{"formula": "strontiofluorite (SrF2)", "case": "+1.5% biaxial strain in the (110) plane", "xc": "DFT-PBEsol", "computed E_gap [eV]": 6.73}
{"formula": "AuAgIn", "sg": "F-43m", "xc": "PET-MAD-S 1.6 (machine-learned potential)", "longitudinal sound velocity vl (polycrystalline) [km/s]": 2.773, "speed of sound (shear waves, polycrystal) [km/s]": 0.493, "elastic Debye temperature θD [K]": 59.59}
{"formula": "hexagonal BN", "sg": "P-6m2", "case": "+3% biaxial strain in the (0001) plane", "experiment": "unstrained BN (cubic, F-43m): Poisson's ratio 0.15", "xc": "rev-vdW-DF2", "elastic constant C33 [GPa]": 33.66, "elastic constant C44 [GPa]": 20.20, "strain energy per atom [meV atom⁻¹]": 49.58, "direction-averaged in-plane stress σip (positive for tension) [GPa]": 27.98, "VRH Poisson's ratio": 0.140}
{"formula": "NaInO2", "sg": "R-3m", "case": "+3.6% biaxial strain in the (0001) plane", "xc": "AM05", "volume per atom [Å^3/atom]": 13.2}
{"formula": "B2 PdCu", "case": "-2.4% biaxial strain in the (001) plane", "xc": "MEAM (force field)", "remark": "without LO-TO splitting", "highest optical phonon frequency at Γ [1/cm]": 184}
{"formula": "rhombohedral CaCS3", "sg": "R-3c", "xc": "MACE-MPA-0 (machine-learned potential)", "remark": "doubtful: it relaxed to a cell whose proportions differ from the given one's by over 8%", "minimum optical phonon frequency ω_min at the Γ point (imaginary modes negative) [1/cm]": -87.89}
{"formula": "tetragonal In4P3Sb", "sg": "I-42m", "xc": "DFT (LDA)", "elastic Debye temperature θD [K]": 269.0}
{"formula": "rock-salt RbCl", "xc": "PW91", "mh* (harmonic average over directions) [m_e]": 1.708}